First-principles data

| Compound | Space group | System | Functional | Result |
|---|---|---|---|---|
| SnAg6Sb | P4/mmm | substitutional Ga on the Sn site, 1 out of 4 | r2SCAN | DOS within ~0.4 eV of EF 0.277 states/eV per atom |
| ZnAuNb4C2 | P-6m2 | neutral C-on-Zn antisite defect, cell size N_atoms = 32 | r2SCAN | DOS within ~0.4 eV of EF 0.434 states/eV per atom |
| TiHf5N6 | R32 | neutral B interstitial defect, cell size N_atoms = 48 | vdW-DF2 | DOS within ~0.4 eV of EF 0.296 states/eV per atom |
| A15 Nb3Si | - | - | PBEsol | DOS within ~0.4 eV of EF 1.071 states/eV per atom |
| Zn3Hf5 | P4/mmm | neutral Zn vacancy (8-fold site), cell size N_atoms = 32 | r2SCAN | DOS within ~0.4 eV of EF 0.606 states/eV per atom |
| CuAu5 | P-62m | neutral Cu vacancy, cell size N_atoms = 36 | r2SCAN | DOS within ~0.4 eV of EF 0.312 states/eV per atom |
| ZrSc4 | C2/m | - | TASK | DOS within ~0.4 eV of EF 1.328 states/eV per atom |
| ordered Sn0.5Ge0.1875Si0.3125 | Pm | substitutional Bi on the Sn site (site 7 of 8), 1 out of 16 | PBEsol | DOS within ~0.4 eV of EF 0.183 states/eV per atom |
| SnGa3Co4 | R-3m | substitutional Al on the Sn site, 1 out of 4 | PBEsol | DOS within ~0.4 eV of EF 0.580 states/eV per atom; degree of spin polarisation around EF 17.26 %; max. atomic spin moment ms 0.566 μB |
| Ca2LaCu4Si4 | Immm | neutral Cu vacancy (4-fold site), 33-atom cell | HSE06 | DOS within ~0.4 eV of EF 0.358 states/eV per atom |
| Cu4Pd | C2/m | - | vdW-DF3-opt1 | DOS within ~0.4 eV of EF 0.325 states/eV per atom |
| MgRh2 | Fd-3m | Ca substituting for Mg, 1 in 8 | optB88-vdW | DOS within ~0.4 eV of EF 1.011 states/eV per atom |
| Mo3VSe7Te | Cm | - | HSE12 | DOS within ~0.4 eV of EF 0.279 states/eV per atom |
| Pt3Ru5 | Cmm2 | neutral Pt-on-Ru antisite defect (next to 6 Pt and 6 Ru), cell size N_atoms = 32 | r2SCAN | DOS within ~0.4 eV of EF 1.204 states/eV per atom |
| BiRh18P11 | C2 | - | HISS | DOS within ~0.4 eV of EF 0.256 states/eV per atom |
| PtTaS2Se2 | P3m1 | substitutional Fe on the Ta site, 1 out of 4 | vdW-DF-cx | DOS within ~0.4 eV of EF 0.247 states/eV per atom |